First-principles data

Calculations on tetragonal molybdenum digermanide (+1% biaxial strain in the (001) plane) with PBEsol yield a lowest optical phonon at the zone centre (negative if imaginary) of 185.3 cm⁻¹.